DFT results

Compound	Space group	Functional	Remark	Result
monoclinic intermetallic Nb<sub>5</sub>Fe<sub>4</sub>Pd	C2/m, no. 12	GGA-PBEsol	-	volumetric mass density 9.24 g/cc; energy relative to the most stable decomposition products 59 meV per atom; density of states at the Fermi level 1.11 per eV per atom
orthorhombic lutetium iron silicide (LuFe<sub>4</sub>Si<sub>2</sub>)	Pnnm, no. 58	r²SCAN	-	shear modulus 83 GPa; E 207 GPa
OsTe2Cl12	P-1	r2SCAN+rVV10	the magnetic order is undecided	maximum on-site magnetic moment 1.14 μ_B; saturation magnetization 0.00 T; E(lowest non-FM order) − E(FM) 0.0 meV per magnetic atom
HoCr2Si2	I4/mmm	r²SCAN	-	volumetric mass density 6.46 g/cc; density of states at the Fermi level 0.422 per eV per atom
rhombohedral Ni<sub>2</sub>Mn<sub>2</sub>SiAs	R3m, no. 160	r²SCAN	-	bulk elastic modulus 129 GPa
triclinic MoW<sub>2</sub>TaTi<sub>10</sub>N<sub>14</sub>	P1, no. 1	r²SCAN	-	magnetic moment per atom 0.0 Bohr magnetons per atom
trigonal calcium copper nickel telluride (CaCuNiTe<sub>3</sub>)	P3m1, no. 156	r²SCAN	the magnetic order is undecided	maximum on-site magnetic moment 1.15 μ_B; saturation magnetization 0.00 T; magnitude of the spin polarization at the Fermi level 0.00 %; E(lowest non-FM order) − E(FM) -3 meV per magnetic atom
cubic intermetallic HfMn<sub>3</sub>Co<sub>4</sub>	Im-3m, no. 229	r²SCAN	-	shear modulus 97 GPa; E 246 GPa